Calculated properties

Formula, Theory, Specific interfacial energy [J/m2]
interface between Gd and AlN(10-10), r2SCAN meta-GGA, 0.81
interface between RhSn2 and ZnO(000-1), r2SCAN meta-GGA, 1.01
interface between ZrOs and 6H-SiC(0001), r2SCAN meta-GGA, 1.95
Ir on SiGe(110), r2SCAN meta-GGA, -1.11
"interface between NiSi and Si(110), with P segregation", r2SCAN meta-GGA, 1.12
TiIr on AlN(10-10), r2SCAN meta-GGA, 2.20
"interface between NiSi2 and Si(100), with N segregation", r2SCAN meta-GGA, 0.69
interface between Ru2B3 and 3C-SiC(110), r2SCAN meta-GGA, 2.48
interface between Ta2Ni and InP(100), r2SCAN meta-GGA, 0.03
Ti3AlC2 on 4H-SiC(0001), r2SCAN meta-GGA, -1.51
interface between MgCu2 and 6H-SiC(0001), r2SCAN meta-GGA, 1.60
PdGe on SiGe(110), r2SCAN meta-GGA, 0.96
interface between PdGa5 and AlGaAs2(001), r2SCAN meta-GGA, 0.72
HfB2 on ZnO(000-1), r2SCAN meta-GGA, -2.38
Hf4CuSi4 on Si(110), r2SCAN meta-GGA, 0.79
interface between Tl and AlAs(110), r2SCAN meta-GGA, 0.88
interface between MoIr3 and 3C-SiC(100), r2SCAN meta-GGA, 0.99
interface between Ti3Pt5 and Ga2AsSb(001), r2SCAN meta-GGA, 0.83
interface between YB2 and InGaAs2(110), r2SCAN meta-GGA, 0.40
interface between VNi2Ga and InGaP2(001), r2SCAN meta-GGA, 0.00
Ti5Si3 on ZnO(10-10), r2SCAN meta-GGA, -0.22
interface between TaB2 and H-terminated diamond(111), r2SCAN meta-GGA, 1.17
interface between TiSe and 6H-SiC(0001), r2SCAN meta-GGA, 1.84
interface between Mg3La and Ga2AsP(001), r2SCAN meta-GGA, -1.01
interface between SnP3 and Si(110), r2SCAN meta-GGA, 0.41
RhGe on GaN(10-10), r2SCAN meta-GGA, 1.82
interface between NiSi2 and ZnS(110), r2SCAN meta-GGA, 1.16
interface between Bi and H-terminated diamond(110), r2SCAN meta-GGA, -0.48
interface between ScNi and 4H-SiC(000-1), r2SCAN meta-GGA, 0.84
interface between ZrCr2 and SiGe(110), r2SCAN meta-GGA, -0.29
interface between TiGa3 and ZnO(10-10), r2SCAN meta-GGA, 0.50
"interface between NiSi and Si(110), with Ir segregation", r2SCAN meta-GGA, 0.76